Calculated properties

r2SCAN + spin-orbit coupling predicts that YWN3 (space group P21/m) has a undoped conductivity over relaxation time (best conducting, 900 K) of 0.00025 ×10¹⁸ per Ω m s, a undoped conductivity over relaxation time (second, 900 K) of 0.00016 ×10¹⁸ per Ω m s and a undoped conductivity over relaxation time (third, 900 K) of 0.00012 ×10¹⁸ per Ω m s.

r2SCAN gives BaHf(BO3)2 (space group R-3c) a rms displacement along one axis at 0 K (Ba) of 0.040 Å, a rms displacement along one axis at 0 K (Hf) of 0.030 Å, a rms displacement along one axis at 0 K (B) of 0.053 Å and a rms displacement along one axis at 0 K (O) of 0.062 Å.